Calculated properties

DFT-HSE06 gives the neutral point defect V_Ge in La2AlGe2 (#127) (30-atom supercell, referenced to the pure elements) (remark: doubtful: it includes the strain energy of another functional's geometry) an E_f of 1.80 eV.

DFT-HSE06 gives the neutral point defect B_i in Sr2Zn4AlGe3 (#115) (30-atom supercell, referenced to the pure elements) (remark: doubtful: it includes the strain energy of another functional's geometry) an E_f of 2.27 eV.

r²SCAN+rVV10 predicts that the neutral point defect Ru_Ti in TiMnRuSi (#216) (32-atom supercell, referenced to the pure elements) has an E_f of 1.98 eV.

r²SCAN+D3(BJ) gives the neutral point defect V_Se in ordered Cd0.25Hg0.75Se0.75Te0.25 (#160) (32-atom supercell, referenced to the pure elements) an E_f of 1.55 eV.

DFT (LDA) gives a neutral O interstitial in NaIn3 (Pm-3m) (32-atom cell, In-rich) (remark: doubtful: it includes the strain energy of another functional's geometry) an E_f of -2.43 eV.

MS0 gives a neutral C interstitial in Nb12InSb3 (Pmmm) (32-atom cell, from the pure elements) (remark: doubtful: it includes the strain energy of another functional's geometry) an E_f of 1.77 eV.

r²SCAN+rVV10+SOC gives a neutral Li vacancy in LiRhGa2 (Fm-3m) (64-atom cell, from the pure elements) (remark: doubtful) an E_f of 0.66 eV.

mBEEF predicts that the neutral point defect V_S (site 1 of 3) in ordered Cd0.8Hg0.2S0.6Te0.4 (#8) (30-atom supercell, referenced to the pure elements) (remark: doubtful: it includes the strain energy of another functional's geometry) has an E_f of 2.83 eV.